Calculations on trigonal TaReS<sub>2</sub>Se<sub>2</sub> in P3m1 with PBE+D3(BJ) yield a heat of formation of -0.64 eV per atom.

With DFT (r2SCAN), we obtain for rock-salt MgS in Fm-3m (+3.6% shear strain between [001] and [110]) (remark: doubtful) a m<sub>e</sub>* of 0.35 m0.

With EAM (force field), we obtain for A15 Mo<sub>3</sub>Al in Pm-3n (remark: without LO-TO splitting) an ω<sub>max</sub>(Γ) of 324 cm^-1.

With PW91, we obtain for orthorhombic In<sub>2</sub>NAs in Pmn2<sub>1</sub> (biaxial ε<sub>∥</sub> = +3.6%, (001) plane) an average in-plane stress (tensile positive) of 4.341 GPa.